crystal, space group, system, theory, remark, result
ScZn2Ge, P4/mmm, "silicon incorporated on the germanium sublattice (Si_Ge), on 1 of 8 sublattice sites", r2SCAN+SOC, -, density of states within about 0.4 eV of the Fermi energy 0.279 states/eV per atom
tungsten diphosphide (WP2), C2/m, "neutral carbon interstitial defect (C_i), cell size N_atoms = 36", r2SCAN+SOC, -, density of states within about 0.4 eV of the Fermi energy 0.274 states/eV per atom
Ir7Ga, Fm-3m, "neutral C interstitial, 32-atom cell", HSE06 hybrid DFT, -, density of states within about 0.4 eV of the Fermi energy 0.549 states/eV per atom
MgYO4, Cm, -, r2SCAN meta-GGA, "doubtful: the average over energy may be far from the value at the Fermi level itself, and can even change the other way", density of states within about 0.4 eV of the Fermi energy 0.669 states/eV per atom
Ta8Pt, Fmmm, "titanium incorporated on the tantalum sublattice (Ti_Ta) (next to 8 Ta), on 1 of 32 sublattice sites", DFT (PBEsol), -, density of states within about 0.4 eV of the Fermi energy 0.907 states/eV per atom
Hf3Ge2, P4/mbm, "tungsten incorporated on the germanium sublattice (W_Ge), on 1 of 12 sublattice sites", DFT (PBEsol), -, density of states within about 0.4 eV of the Fermi energy 0.648 states/eV per atom
La6BiSb3Te2, P-1, "yttrium incorporated on the lanthanum sublattice (Y_La) (next to 1 Bi, 3 Sb and 2 Te), on 1 of 18 sublattice sites", r2SCAN+SOC, -, density of states within about 0.4 eV of the Fermi energy 0.380 states/eV per atom
ZrRu3C, Pm-3m, "yttrium incorporated on the zirconium sublattice (Y_Zr), on 1 of 8 sublattice sites", HSE12s, -, density of states within about 0.4 eV of the Fermi energy 0.210 states/eV per atom
LaRhP, P63/mmc, "arsenic incorporated on the phosphorus sublattice (As_P), on 1 of 8 sublattice sites", r2SCAN-L, doubtful: the cell isn't fully relaxed, density of states within about 0.4 eV of the Fermi energy 0.765 states/eV per atom
Ba2CaAu, R3m, "neutral oxygen interstitial defect (O_i), cell size N_atoms = 28", HISS, -, density of states within about 0.4 eV of the Fermi energy 0.871 states/eV per atom
SrPdSi, P213, "platinum incorporated on the palladium sublattice (Pt_Pd), on 1 of 16 sublattice sites", r2SCAN meta-GGA, -, density of states within about 0.4 eV of the Fermi energy 0.283 states/eV per atom
As10Te3, R-3m, "neutral As-on-Te antisite (3-fold site), 52-atom cell", r2SCAN+D3(BJ), -, density of states within about 0.4 eV of the Fermi energy 0.150 states/eV per atom
CaPtPdGa2, P4/nmm, "neutral gallium-on-calcium antisite defect (Ga_Ca), cell size N_atoms = 30", r2SCAN+D3(BJ), -, density of states within about 0.4 eV of the Fermi energy 0.388 states/eV per atom
TiPdZn2, F-43m, "neutral Zn vacancy (next to 4 Pd and 4 Zn), 32-atom cell", DFT (PBEsol), -, density of states within about 0.4 eV of the Fermi energy 0.550 states/eV per atom
CaV3Sb4, Fmmm, "tungsten incorporated on the vanadium sublattice (W_V) (site 1 of 2), on 1 of 12 sublattice sites", r2SCAN meta-GGA, -, density of states within about 0.4 eV of the Fermi energy 0.756 states/eV per atom
D019 WIr3, P63/mmc, "titanium incorporated on the iridium sublattice (Ti_Ir), on 1 of 18 sublattice sites", r2SCAN meta-GGA, -, density of states within about 0.4 eV of the Fermi energy 0.612 states/eV per atom
MgAgSn, I4/mmm, "neutral tin-site vacancy (V_Sn), cell size N_atoms = 30", DFT (PBEsol), -, density of states within about 0.4 eV of the Fermi energy 0.383 states/eV per atom
La8PtPd5, I-4, "neutral lanthanum-site vacancy (V_La) (next to 2 Pd and 1 Pt), cell size N_atoms = 28", optB88-vdW, -, density of states within about 0.4 eV of the Fermi energy 0.907 states/eV per atom
Zr5MnSb3, P63/mcm, -, r2SCAN+rVV10, -, density of states within about 0.4 eV of the Fermi energy 0.670 states/eV per atom; electron spin polarization in an energy window around EF -8.12 %; largest single-site spin moment (m_max) 3.502 μB
MgSc7Rh2Ag6, I4mm, -, r2SCAN+rVV10, -, "density of states within about 0.4 eV of the Fermi energy 0.707 states/eV per atom; energy of mixing ΔE_mix (reference states: Sc4RhAg3 and Mg4RhAg3, both in space group P4/mmm) 5.614 meV/atom"
MnGaGe, P4/nmm, "rhenium incorporated on the germanium sublattice (Re_Ge), on 1 of 8 sublattice sites", DFT (PBEsol), -, density of states within about 0.4 eV of the Fermi energy 0.577 states/eV per atom; electron spin polarization in an energy window around EF -28.60 %; total spin moment per cell 10.03 μB; largest single-site spin moment (m_max) 1.912 μB
ordered Mg3Si0.5Ge1.5, Amm2, -, LAK, -, density of states within about 0.4 eV of the Fermi energy 0.262 states/eV per atom
Cd5Sn3Se8, R-3m, "neutral Cd vacancy (site 2 of 3), 32-atom cell", GAM, -, density of states within about 0.4 eV of the Fermi energy 0.227 states/eV per atom
HfTa2WSi2, Fmm2, "Ge substituting for Si, 1 in 12", DFT (PBEsol), -, density of states within about 0.4 eV of the Fermi energy 0.608 states/eV per atom